According to r2SCAN+rVV10, BaSnF6(01-12)/cubic CdS(110) has a work of separation (WoS) of 0.56 J/m2, a shortest distance across the interface of 2.16 angstrom and an interfacial dipole shift of 0.33 eV.
At the HSE06 with r2SCAN's spin-orbit shift level, a SnS/MoSeS van der Waals heterostructure shows a theoretical E_g(MoSeS) of 1.938 eV and a theoretical E_g(SnS) of 2.126 eV.
At the r2SCAN+rVV10 level, Ba2OTe(001)/Si(100) shows a work of separation (WoS) of 0.71 J/m2, a shortest distance across the interface of 2.70 angstrom and an interfacial dipole shift of -2.17 eV.
At the r2SCAN meta-GGA level, a crystalline NbC electrode on HfSiO4, with 7 O/nm² at the interface (remark: a learned potential made the glass) shows a vacuum work function of the separated metal slab of 5.215 eV.
At the r2SCAN meta-GGA level, HfW2 deposited on 4H-SiC(0001) shows an interface energy per unit area of 0.63 J/m2.
At the r2SCAN+rVV10 level, Cu2SiSe3(010)/Dy2O3(110) shows a work of separation (WoS) of 1.51 J/m2, a shortest distance across the interface of 1.65 angstrom and an interfacial dipole shift of 2.98 eV.
At the r2SCAN+rVV10 level, Ir(001)/BN(0001) (layered boron nitride structure) shows a film–substrate separation of 3.37 angstrom.
According to r2SCAN with HSE06 band edges, Fe3Pt on GaN(0001) (remark: this method failed its lab check) has an electron Schottky barrier of 1.32 eV and a hole Schottky barrier of 1.83 eV.
According to r2SCAN+rVV10, P21/c Pb2O3(100) on Cmce P(010) has a work of separation (WoS) of 0.36 J/m2, a shortest distance across the interface of 3.19 angstrom and an interfacial dipole shift of -0.08 eV.
At the r2SCAN meta-GGA level, C replacing Ge or Si at the interface between Si0.5Ge0.5 and the Si(001) substrate (0.84×10¹⁴ per cm²) (remark: the alloy is an ordered stand-in) shows an energy of segregation from the silicon interior to the interface of -0.05 eV, an interfacial segregation energy relative to bulk Si0.5Ge0.5 of -0.18 eV and a band offset shift (Si0.5Ge0.5 − Si) of 0.00 eV.
At the r2SCAN+rVV10 level, P42/mnm IrO2(101) on P63/mmc MoSe2(0001) shows a shortest distance across the interface of 2.70 angstrom and an interfacial dipole shift of 0.75 eV.
According to r2SCAN+rVV10 with HSE06 band edges, the BaPbO3(121)/Ba2BiSbO6(11-20) heterointerface has a valence band discontinuity ΔE_v (positive if higher in BaPbO3) of -0.59 eV and a conduction band discontinuity ΔE_c (positive if higher in BaPbO3) of -2.77 eV.